First-principles data

When the (11-20) surface of Fe3Co5 (P3m1) (4.9 Å film) is calculated with r²SCAN (remark: doubtful: the cells may differ in a second way, such as a distortion that only some of them made, so their differences needn't come from the stated change), the magnetic moment is 2.33 μ_B/atom. We ran rVV10 on a sheet of HfZrVS6 (R3) (1 layer) and found that its magnetic moment is 0.11 μ_B/atom. We ran BEEF-vdW on a (100)-oriented surface of Ti-Co compound Ti₂Co (I4/mmm) (d_slab = 11.8 Å) and found that its magnetic moment is 0.20 μ_B/atom. When the (110) surface of Y2CoZn (P4/mmm) (9.6 Å film) is calculated with DFT-LDA, the magnetic moment is 0.00 μ_B/atom. We ran r²SCAN on the Co-Pt-Cu compound CoPtCu₁₂ (R3̄) (remark: not the ground state) and found that its magnetic moment is 0.14 μ_B/atom. We ran HISS on a (111)-oriented surface of MoO₂ (molybdenum oxide) (Fm3̄m) (d_slab = 8.5 Å) and found that its magnetic moment is 0.67 μ_B/atom. We ran TM on a (001)-oriented surface of Cr-Pd-Au compound CrPd₂Au₆ (C2/m) (d_slab = 12.1 Å) (remark: not the ground state) and found that its magnetic moment is 0.43 μ_B/atom. When the (10-10) surface of KCoCl3 (P63/mmc) (11.8 Å film) is calculated with vdW-DF2, the magnetic moment is 0.60 μ_B/atom. We ran PBEsol+SOC on the U-Rh-In compound U₂Rh₂In (P4/mbm) (remark: doubtful) and found that its magnetic moment is 0.38 μ_B/atom. We ran HISS on a sheet of ZrVSe4 (P2/m) (1 layer) and found that its magnetic moment is 0.22 μ_B/atom. We ran r²SCAN on the Ta-V-Co-Cu compound TaVCo₁₀Cu₄ (Cmmm) (remark: doubtful) and found that its magnetic moment is 0.84 μ_B/atom. When a (101) film of NbIr (about 9 Å thick, with Mn for the outermost Nb) is calculated with vdW-DF2, the magnetic moment is 0.82 μ_B/atom.